monoclinic Sr2GeS4 (11-2) (P2_1/m) / r2SCAN / surface energy 0.40 J/m2
monoclinic CdSiAsP (Cc) / DD-r2SCANH with spin-orbit coupling / excess of the least direct gap over the band gap by DD-r2SCANH 0.00 eV